DFT results

[r2SCAN] VW2Mo2 (C2/m, no. 12): electronic density of states at the Fermi level N(EF) = 0.43 per eV per atom
[r2SCAN] K3AcU2O9 (P-3m1, no. 164): energy above the hull (EAH) = 36 meV per atom, cohesive energy = 5.89 eV atom⁻¹, density = 6.17 g cm⁻³, ΔEf with SOC = -3.079 eV atom⁻¹
[r2SCAN] TlCu3Se2 (C2/m, no. 12): elastic constant C46 = 4.7 GPa
[r2SCAN+rVV10] Na2LiPuCl6 (R3, no. 146): energy above the hull (EAH) = 47 meV per atom, cohesive energy = 3.79 eV atom⁻¹, density = 3.43 g cm⁻³, ΔEf with SOC = -2.232 eV atom⁻¹